DFT results

a-Si3N4 with 4.3 NH2/nm² and 4.3 NH/nm², reaction Ta(NtBu)(NMe2)3 → TaC10H27N4* (in which the surface's N-Si bond parts; Ta(NtBu)(NMe2)3 = (tert-butylimido)tris(dimethylamido)tantalum), cell footprint 1.16 nm² by r2SCAN+rVV10 (remark: its edge-sharing tetrahedra may be unusually reactive; one patch of a glass that a learned potential made; other bonds change too; the slab has a lower form) => N-Si distance of the bond formed in the reaction, in the product geometry 1.83 Å